hybrid DFT (HSE06) predicts that the vacancy–germanium complex (V_{Ga}–Ge_{Ga}) in wurtzite gallium nitride (P6₃mc, #186) (charge -1, spin 1/2, about Cs symmetry, nucleus: Ga with 4 N at 1.92 to 1.97 Å, 1.92 Å from the atom with the most spin) (remark: the isotropic part lacks core polarization) has an isotropic ⁶⁹Ga hyperfine coupling a of -98.1 MHz and an axial ⁶⁹Ga hyperfine coupling b (A∥ = a + 2b) of 1.06 MHz.